Calculated properties

the reaction MoO2(acac)2* → MoO2(acac)* + acac* on Mo(321) precovered with 1.2 acac per nm² (1.67 nm² cell, acac: acetylacetonate) was studied in rev-vdW-DF2 (remark: the barrier may be far too high, as the path may not begin at the reactant's lowest pose; DFT didn't follow the whole path), where its stretched Mo-O bond length in the TS geometry (bond breaking) equals 2.14 Å, its modulus of the imaginary harmonic frequency of the transition structure on a rigid slab equals 70 cm^-1, its q_Bader(ads) at the TS equals -2.47 e and its ZPE(TS) − ZPE(reactant state) equals 0.03 eV.